First-principles data

ordered PbZr0.5Ti0.5O3 (space group R3m, #160), Mo atom occupying a Pb lattice site, at the 3a Wyckoff position with 9 O nearest neighbours, average distance 2.77 Å by r²SCAN (remark: a lower state may be missing; the spin is unsure) → unpaired-electron count n_unp at a net charge of +4 0.0, unpaired-electron count n_unp at a net charge of +3 1, unpaired-electron count n_unp at a net charge of +2 2, unpaired-electron count n_unp at a net charge of +1 3, unpaired-electron count n_unp at a net charge of -1 3, unpaired-electron count n_unp at a net charge of -2 2
amorphous Al2O3 with 7.2 OH per 100 Å² of surface, reaction O-[C6H15Si]* + MoO2Cl2 → O-MoOCl2(O[C6H15Si])* at a full inhibitor layer of butyl(dimethylamino)dimethylsilane (bound by SiMe2(nBu)(NMe2) + H* → SiC6H15* + C2H7N; 2.7 per nm²), less one molecule per cell,, lateral cell area: 1.11 nm² by ωB97M-V//r²SCAN+rVV10 (remark: not checked against measurements; an unconfirmed saddle; one patch of a glass that a learned potential made; the reference layer relaxed to a lower form; the slab has a lower form) → transition-state energy relative to the separated reactants 0.18 eV, energy barrier with respect to the adsorbed state 1.24 eV
gas-phase dissociation ZnMe(OCH2CF3) → Zn(OCH2CF3) + CH3 by ωB97M-V//ωB97X-D3(BJ) (remark: not checked against measurements) → dissociation energy at 0 K 3.27 eV
Ru (ruthenium metal) (space group P63/mmc, #194), (0001) cleavage with Al replacing Ru atoms at the fracture plane, 3.95 Al atoms/nm² (1 per 4 primitive surface cells), charge-neutral supercell, cleaved between atomic layers 2.13 Å apart by r²SCAN → maximum local magnetic moment at a rigid opening of 0.45 Å 0.28 Bohr magnetons, maximum local magnetic moment at a rigid opening of 0.53 Å 0.33 Bohr magnetons, maximum local magnetic moment at a rigid opening of 0.65 Å 0.38 Bohr magnetons, maximum local magnetic moment at a rigid opening of 0.9 Å 0.42 Bohr magnetons, maximum local magnetic moment at a rigid opening of 1.4 Å 0.48 Bohr magnetons, maximum local magnetic moment at a rigid opening of 2.2 Å 0.55 Bohr magnetons